First-principles data

With transition-state theory with Eckart tunneling on r²SCAN-D4//ωB97X-D3(BJ), we obtain for the gas-phase protolysis Ti(N(CH3)2)4 + CH3CH(CH3)OH → Ti(CH3CH(CH3)O)(N(CH3)2)3 + HN(CH3)2 (remark: the same calculation in ωB97M-V missed its lab check on rates; overstated, as the saddle lies below the reactants) a base-10 logarithm of the limiting high-pressure rate constant k_∞ in cm³ molecule⁻¹ s⁻¹ at 100 °C of -14.6, a base-10 logarithm of the limiting high-pressure rate constant k_∞ in cm³ molecule⁻¹ s⁻¹ at 200 °C of -15.0, a base-10 logarithm of the limiting high-pressure rate constant k_∞ in cm³ molecule⁻¹ s⁻¹ at 300 °C of -15.2 and a base-10 logarithm of the limiting high-pressure rate constant k_∞ in cm³ molecule⁻¹ s⁻¹ at 400 °C of -15.3.
With PBEsol, we obtain for the band of the skeletal bend at C bonded to three C and Ru (mixed with the skeletal bend at CH bonded to two C and Ru; the 3rd highest in wavenumber of 4 such; 2 modes per cell) at the reacting site after the step Ru(EtCp)2 → C14H17Ru* + H* (Ru(EtCp)2 dissociates at a C-H bond of an ethyl's CH3) on Ir(111) with a (2×2) O adlayer at quarter-monolayer coverage in fcc hollows (A_cell = 1.0 nm²) (remark: such values missed their lab check in r2SCAN+rVV10; the product may have lower forms) a harmonic band position averaged over modes with intensities as weights of 587 cm⁻¹.
With PBEsol ΔSCF on r²SCAN+rVV10 geometries, we obtain for a surface Al atom (bonded to 5 O; 2.4 Å below the adsorbate-free surface's top heavy atom) beside intact adsorbed MeOH on pristine surface of amorphous Al2O3 (coverage 0.90 × 10¹⁴ cm⁻²) (remark: one small patch, and a learned potential made the glass; its calibration, in a metal, may not carry over; at best metastable, as a reacted form is lower) an E_B(Al 2p3/2) (adsorbate-free surface E_vac = 0, calibrated to one experimental line) of 80.06 eV.
Calculations on the ligand transfer F* + Al(CH3)3 → CH3* + AlF(CH3)2, which hands CH3 to a top Hf atom (originally bonded to 5 F and 3 O; already with 2 CH3 in place of as many F) on HfO2(-111) (monoclinic, fluorinated surface, 18.3 F/nm²) (A = 1.31 nm² per surface cell) with r²SCAN+rVV10 (remark: not checked against measurements; a surface atom is also pulled from its site; the starting surface has a lower form; the surface is metastable, as it has a lower form) yield a ΔE (separated reactants → separated products) of 1.04 eV, an energy of reaction from the isolated reactants to the adsorbed products, without desorption of -1.24 eV and an energy of the desorbed gaseous product relative to its adsorbed state of 2.28 eV.
With HSE06 on r²SCAN geometries, we obtain for an O atom (bonded to 1 In and 2 Ga; 2.95 Å from the defect) at interstitial H (charge +1; as a hydroxyl; nearest metals In at 2.5 Å, In at 2.6 Å, Ga at 2.6 Å, In at 3.0 Å and In at 3.3 Å) in a-In-Ga-O (cation ratio In:Ga = 2:1) (remark: such values missed their lab check; a learned potential made the glass) a ¹⁷O C_Q of 6.03 MHz.
With r2SCAN, we obtain for interstitial boron at the coincidence interface joining the (110) face of tetragonal WSi2 to the tantalum-terminated (0001) face of TaN in the WC structure (preferred interstitial site, one solute in every 0.71 nm², 4:9 surface cells coincident, 0.2° twist, TaN lattice strained by 3.1% and 2.3%) (remark: not checked against measurements; an idealized interface, with no sites tried inside the TaN) an energy change on segregation from an interstitial site in bulk WSi2 (negative if energetically favourable) of -2.45 eV.
With ωB97X-D3(BJ), we obtain for the gas-phase protolysis Ru(acac)2(CO)2 + H2O2 → Ru(acac)(OOH)(CO)2 + Hacac (Hacac: acetylacetone (enol), acac: acetylacetonate) a Ru-O distance (new bond, first product) of 1.99 Å, a Ru–O Mayer bond order in the first product (new bond) of 1.00, a Hirshfeld partial charge on the Ru atom of the first product of 0.43 e, a length of the newly formed H–O bond in the second product of 1.01 Å and a Mayer bond index for the H-O bond formed in the second product of 0.86.
With r2SCAN, we obtain for an O atom (bonded to 2 In and 1 Ga; to 3 In and 1 Ga without the defect; 2.47 Å from the defect) at an O vacancy holding two H (charge +2; as one H on metal and a hydroxyl; the missing O was bonded to 4 In; nearest metals In at 2.1 Å, In at 2.5 Å, In at 2.6 Å, In at 3.1 Å and In at 3.7 Å) in amorphous In-Ga-Zn-O (In:Ga:Zn = 3:1:1) (remark: not checked against measurements; a learned potential made the glass; without the cell's charged background, about 0.2 eV higher per unit of positive charge; with the core hole its sign may differ) an O 1s BE shift (initial state only) vs. mean O BE of the defect-free film of -0.34 eV and an initial-state O 1s core-level binding energy shift relative to the same atom in the defect-free structure of -0.62 eV.
Calculations on neutral aqueous hydrolysis of Si(OH)2F–OSi(OH)3 (a cluster mimicking SiO2) at the Si–O bond (1 extra explicit H2O, pure water with no added etchant, stepwise via adduct) with LC-ωPBE-D3(BJ)/SMD//B3LYP-D4 (remark: this method missed its lab check; in ωB97M-V/SMD it lies below a neighboring minimum, so is no barrier from that side) yield a G(TS3, Si-O breaking) − ΣG(isolated reactants) at 25 °C of 54.3 kJ/mol.
Calculations on the loss of one H atom from adsorbed CH2CH(CH2)O to the Rh(100) surface, leaving CH2CH(CH)O* and H* with RPBE//rev-vdW-DF2 yield an activation barrier relative to the adsorbed reactant of 0.74 eV.
Calculations on adsorbed CH3CH(CH3)CH3 on the Al/Cu-terminated (001) facet of the η2 phase of CuAl (lattice parameters a > c > b) with rev-vdW-DF2 (remark: this method missed its lab check on binding energies) yield an adsorption Gibbs free energy ΔG_ads(T, p) at T = 200 °C and p = 10 Pa, harmonic approximation of 0.69 eV, an adsorption Gibbs free energy ΔG_ads(T, p) at T = 300 °C and p = 10 Pa, harmonic approximation of 0.91 eV and an adsorption Gibbs free energy ΔG_ads(T, p) at T = 400 °C and p = 10 Pa, harmonic approximation of 1.12 eV.
Calculations on an intermediate formed when WH(O)2Cl undergoes gas-phase ligand exchange with BH3 to yield WH2(O)2 and BH2Cl (singlet state, old and new bonds both present) with ωB97X-D3(BJ) yield a B–Cl separation for the bond created by the reaction of 1.97 Å and a Mayer bond order of the B–Cl bond formed in the reaction of 0.73.
Calculations on Tl substituting for Si at the Lomer dislocation in elemental silicon (Fd-3m) (Burgers vector 1/2⟨110⟩, line along ⟨110⟩, glide plane (001), core structure: 5/7 ring, one defect per 15.4 Å of line) with HSE06 on r²SCAN geometries (remark: the same calculation in r2SCAN missed its lab check; the crystal between the cell's cores is strongly sheared) yield a defect–dislocation binding energy for q = -1, positive for attraction of 1.58 eV.
With LAK on r²SCAN geometries, we obtain for an O atom (neighbours Ga at 1.79 Å (which has 3 O), In at 2.08 Å (5 O), In at 2.13 Å (6 O); 3.31 Å from the defect) at an O vacancy holding one H (charge 0; as H on metal; the missing O was bonded to 1 In, 1 Ga and 2 Zn; nearest metals Ga at 2.0 Å, In at 2.1 Å, Zn at 2.1 Å, Ga at 2.9 Å and Zn at 3.3 Å) in a-InGaZnO4 model prepared by cooling at 3 K/ps (remark: a learned potential made the glass; this form is never the stable one in HSE06) a local s spin magnetization inside the PAW sphere of 0.004 electrons and a n_p↑ − n_p↓ within the atomic PAW sphere of 0.052 electrons.
With r²SCAN+rVV10, we obtain for tetragonal (P4mm) PbTiO3(001) sandwiched between short-circuited Ir(001) electrodes (16 cation planes thick, ending in TiO2 below and PbO above, fcc Ir strained to fit the film, abrupt single-domain model, polarized away from the top interface, planes counted from the interface that the polarization points away from) (remark: not checked against measurements) an out-of-plane component of the cation–anion relative polar displacement for cation layer 1 of 0.45 Å, an out-of-plane component of the cation–anion relative polar displacement for cation layer 2 of 0.23 Å, an out-of-plane component of the cation–anion relative polar displacement for cation layer 3 of 0.33 Å, an out-of-plane component of the cation–anion relative polar displacement for cation layer 4 of 0.26 Å, an out-of-plane component of the cation–anion relative polar displacement for cation layer 5 of 0.33 Å and an out-of-plane component of the cation–anion relative polar displacement for cation layer 6 of 0.26 Å.
With LC-ωPBE-D3(BJ)/SMD//B3LYP-D4, we obtain for the aqueous cleavage of the Ge-Ge bond of GeH(GeH3)2-GeH3 (a cluster model of germanium) by F⁻ with NH4⁺ (extra explicit H2O: 3, etchant: 1 mol/L, preassociated, pathway: direct, no adduct) (remark: this method missed its lab check; the change with temperature is unreliable; ωB97M-V's barriers for Ge and SiGe are far above those from measured etch rates) a log10 of the pseudo-first-order Eyring rate constant per bond in s⁻¹ at 80 °C and 1 mol/L preassociated etchant of -13.8.